{"formula": "C22F14", "sg": "C2/m", "case": "at 8 gigapascals", "xc": "HSE06+D3", "longest distance from C to its first shell of neighbours [Å]": 1.393, "change in volume [%]": -22.16}
{"formula": "Pb3STe2", "sg": "Immm", "case": "(010) in-plane biaxial strain of +3%", "xc": "HSE06", "longest distance from Pb to its first shell of neighbours [Å]": 3.374, "strain normal to the (010) plane [%]": -0.501}
{"formula": "Ca2N4SrW", "sg": "Pmn21", "xc": "mBJ", "median energy of the optical transitions [eV]": 7.314}
{"formula": "Co3GeNi2Si4", "sg": "Amm2", "xc": "PBEsol", "density of states within about 0.2 eV of the Fermi level [states/eV per atom]": 0.668}
{"formula": "γ''-NbNi3", "sg": "I4/mmm", "case": "(001) in-plane biaxial strain of -0.75%", "xc": "r2SCAN", "lattice constant a [Å]": 3.578, "lattice constant c [Å]": 7.476, "density [g/cm³]": 9.333, "mean distance to the nearest neighbour [Å]": 2.530, "shortest distance from Ni to its first shell of neighbours [Å]": 2.530, "longest distance from Ni to its first shell of neighbours [Å]": 2.587, "experiment": "unstrained NbNi3 (γ'' (body-centred tetragonal), I4/mmm): a = 3.624, c = 7.406 Å"}
{"formula": "Au4Cd3Mn", "sg": "I4/mmm", "case": "same cell size and shape as MnAu4Zn3", "xc": "PBEsol", "density of states within about 0.2 eV of the Fermi level [states/eV per atom]": 0.277, "spin polarisation near the Fermi level [%]": -7.37, "largest spin moment on one atom [μB]": 3.655, "magnetocrystalline anisotropy (positive for an easy axis) [meV/atom]": -0.251, "magnetocrystalline anisotropy per volume (positive for an easy axis) [MJ/m³]": -2.619, "orbital moment of the most magnetic element [μB]": -0.024}
{"formula": "Mg2Cu", "sg": "Fm-3m", "xc": "PBEsol", "remark": "without LO-TO splitting", "top optical phonon [cm⁻¹]": 246}
{"formula": "OPdS2Sr", "sg": "Cmcm", "xc": "PET-OMat-S (machine-learned potential)", "remark": "without LO-TO splitting", "top optical phonon [cm⁻¹]": 489}
{"formula": "BaCrS2", "sg": "P4/nmm", "xc": "r²SCAN+SOC", "density of states within about 0.2 eV of the Fermi level [states/eV per atom]": 0.125, "largest spin moment on one atom [μB]": 3.628, "largest orbital moment on one atom, in size [μB]": 0.019}
{"formula": "AgF6KNaRb", "sg": "F-43m", "case": "same cell size and shape as RbKNaCuF6", "xc": "PBEsol", "calculated band gap [eV]": 0.00}
{"formula": "Cu6NbTi2", "sg": "P6/mmm", "xc": "SCAN+rVV10", "density of states within about 0.2 eV of the Fermi level [states/eV per atom]": 0.473}
{"formula": "CaAg2S2", "sg": "P-3m1", "xc": "PBEsol", "remark": "doubtful", "static permittivity": 15.7}
{"formula": "Co8Ir", "sg": "I4/mmm", "xc": "PBEsol", "lattice constant a [Å]": 7.455, "lattice constant c [Å]": 3.511, "density [g/cm³]": 11.29, "mean distance to the nearest neighbour [Å]": 2.428}
{"formula": "Sr2IrPt3Tl4", "sg": "P-4m2", "xc": "LDA", "remark": "doubtful: it includes the strain energy of another functional's geometry", "energy of formation [eV per atom]": -0.28}
{"formula": "A15 AlV3", "case": "(001) in-plane biaxial strain of +1.5%", "xc": "LDA (VWN)", "density of states within about 0.2 eV of the Fermi level [states/eV per atom]": 1.676}
{"formula": "AlN4Sc3", "sg": "P21/m", "xc": "rev-vdW-DF2", "remark": "doubtful: it includes the strain energy of another functional's geometry", "energy of formation [eV per atom]": -1.90}
{"formula": "Co4FeNi5", "sg": "P4/mmm", "xc": "r2SCAN", "energy of formation [eV per atom]": 0.07}
{"formula": "CuIn4O7", "sg": "C2/m", "case": "at 4 gigapascals", "xc": "HSE12s", "calculated band gap [eV]": 0.00}
{"formula": "Sn5S2Se3", "sg": "I4/mmm", "case": "on the lattice of Ge5S2Se3", "xc": "LDA", "calculated band gap [eV]": 0.00}
{"formula": "CdP4SeTl4", "sg": "R3m", "xc": "PBEsol", "volume [Å³ per atom]": 27.4}
{"formula": "AlAs2In2Sb", "sg": "P-3m1", "xc": "HSE06", "remark": "doubtful: it includes the strain energy of another functional's geometry", "energy of formation [eV per atom]": -0.10}
{"formula": "CsRuO3", "sg": "P21/c", "xc": "PBEsol", "remark": "not the ground state", "density [g/cm³]": 4.621, "mean distance to the nearest neighbour [Å]": 2.043, "lattice constant a [Å]": 6.385, "lattice constant b [Å]": 5.544, "lattice constant c [Å]": 12.75, "β of the conventional cell [°]": 116.1}
{"formula": "Ta3W", "sg": "Immm", "xc": "RPA@r²SCAN", "energy of formation [eV per atom]": -0.05}
{"formula": "Zr8Zn4InGa3", "sg": "Immm", "case": "-4.5% biaxial strain in the (010) plane", "xc": "r2SCAN", "density of states within about 0.4 eV of the Fermi level [states/eV per atom]": 0.671, "energy relative to the unstrained cell [meV/atom]": 31.20, "mean in-plane stress, positive in tension [GPa]": -6.080}
{"formula": "9R-ZnS", "sg": "R3m", "xc": "r2SCAN", "density [g/cm³]": 4.132, "mean distance to the nearest neighbour [Å]": 2.333, "lattice constant a [Å]": 3.808, "lattice constant c [Å]": 28.07, "mean distance from the Zn site to its 4 nearest neighbours [Å]": 2.334, "experiment": "density = 4.13 g/cm³ (matraite (3R), calculated from cell for pure ZnS, X-ray), a = 3.82, c = 28.08 Å (9R, hexagonal axes)"}
{"formula": "Al2Ge2KNa", "sg": "P4mm", "xc": "r2SCAN", "volume [Å³ per atom]": 23.8}
{"formula": "As4CdMgSi2", "sg": "Aem2", "xc": "r²SCAN+D4", "calculated band gap [eV]": 0.00}
{"formula": "CoFeNiPt", "sg": "Pmmm", "case": "(001) in-plane biaxial strain of +1%", "xc": "EAM (force field)", "energy relative to the unstrained cell [meV/atom]": 0.816, "mean in-plane stress, positive in tension [GPa]": 1.061}
{"formula": "Ga2In2SeTe5", "sg": "P1", "xc": "r2SCAN", "hole mass (harmonic mean over directions) [m_e]": 0.261}
{"formula": "Ge4Si5Sn", "sg": "Imm2", "xc": "GFN1-xTB (tight binding)", "remark": "doubtful: the gap is so narrow that the bands may be crossed or inverted", "calculated band gap [eV]": 0.12}
{"formula": "C6N4", "sg": "P-43m", "xc": "HSE06+D3", "volume [Å³ per atom]": 6.4}
{"formula": "Hf2Se10Sn2Zr", "sg": "P-3m1", "xc": "r²SCAN+D3(BJ)", "volume [Å³ per atom]": 25.7}